| Formula | Space group | Functional | Remark | E_mix (ref. ZrHf₂Nb₂N₅ and ZrHf₂Ta₂N₅, both Imm2) [meV atom⁻¹] |
|---|---|---|---|---|
| ZrHf₂TaNbN₅ | Imm2 | r²SCAN | doubtful: it includes the strain energy of another functional's geometry | -1.676 |